Calculated properties

Calculations on MoOCl4 adsorbed on dehydrated a-SiO2 with strained, exposed Si sites and a free OH density of 1.4 nm⁻² (coverage 0.69 × 10¹⁴ cm⁻², molecular state) with CCSD(T)-corrected RPA+rSE//r2SCAN+rVV10 (remark: not checked against measurements; one small patch, and a learned potential made the glass; the surface is metastable, as it has a lower form; at best metastable, as a reacted form is lower in r2SCAN+rVV10) yield a binding energy to the surface (negative if bound) of -0.82 eV. Calculations on SiH3(NiPr2) adsorbed on Si(100)-(2×1), with one F on each dimer atom (coverage 0.85 per nm², intact) with ωB97M-V//r2SCAN+rVV10 (remark: not checked against measurements; at best metastable, as a reacted form is lower in r2SCAN+rVV10) yield a binding energy to the surface (negative if bound) of -0.62 eV.